At the DFT (PBEsol) level, the band of the Si-H stretch of SiH bonded to two Cl and Ge (one mode per cell) at the reacting site after the step SiH2Cl2(g) → SiHCl2* + H* (at neighbouring atoms of two dimers in one row (bare Ge and bare Ge)) on clean Si(001)-2×1 (2.4 nm² cell) (remark: not checked against measurements; the product may have lower forms) shows an IR intensity per cell from the dynamic dipole normal to the surface of 9.6 km/mol.

According to r2SCAN+rVV10, the band of the symmetric C-H stretch of CH3 bonded to two Al (one mode per cell) at the reacting site after the step O-SiMe3* + Al2Me6 → O-Al2Me5* + SiMe4 (earlier: SiMe3(NMe2) binds at O-H and loses NMe2 as HNMe2) on α-cristobalite SiO2(101) surface with 4.9 single silanol groups per nm² (cell area 1.6 nm²) (remark: not checked against measurements; the product may have lower forms) has an IR intensity per cell from the dynamic dipole normal to the surface of 1.7 km/mol.